VK2Br6, thin film exposing the (111) face, ≈12-Å-thick layer with the outermost K substituted by Rb, indices in the ordered crystal's lattice basis by hybrid DFT (HSE06) → net magnetization 0.11 Bohr magnetons per atom
PdEuGe3(100) surface (I4mm, No. 107), film 8.9 angstroms in thickness by HISS → net magnetization 1.40 Bohr magnetons per atom
Ni5Mn, thin film exposing the (10-10) face, thickness ≈ 7 Å, indexed as {11-20} in the underlying hexagonal cell by DFT (PBEsol) → net magnetization 1.10 Bohr magnetons per atom
Ag2RuS2F4 (C2/m, No. 12) by rev-vdW-DF2 → net magnetization 0.13 Bohr magnetons per atom